Calculated properties

Task: estimate the r²SCAN+rVV10 result for Fe₃Si(111)/InN(10-10).
Answer: shortest distance across 1.88 Å and interface dipole -0.0587 eV

Q: What does r²SCAN+rVV10 give for Re(0001)/cubic CdS(111)A?
A: The shortest distance across is 2.32 Å and the interface dipole is 0.439 eV.

Task: estimate the r²SCAN+rVV10 result for I41md TaP(101) on F-43m BeTe(100), fit 2.
Answer: shortest distance across 2.00 Å and interface dipole -1.00 eV

Q: What does r²SCAN+rVV10 give for NbSb₂(20-1)/InS(010)?
A: The shortest distance across is 2.48 Å and the interface dipole is -0.952 eV.

Q: What does r²SCAN+rVV10 give for Mo₂C(111)/RbBr(100)?
A: The shortest distance across is 2.82 Å and the interface dipole is 1.95 eV.

Q: What does r²SCAN+rVV10 give for Ti₂N(111)/AlInAs₂(112) [zincblende (110)]?
A: The shortest distance across is 2.48 Å and the interface dipole is 0.0850 eV.

Q: What does r²SCAN+rVV10 give for ScAl₃(111)/Ge₂ON₂(100)?
A: The shortest distance across is 1.90 Å and the interface dipole is -2.93 eV.

Task: estimate the r²SCAN+rVV10 result for Pd₃Sn(111)/KAlF₄(102).
Answer: shortest distance across 2.40 Å and interface dipole 0.918 eV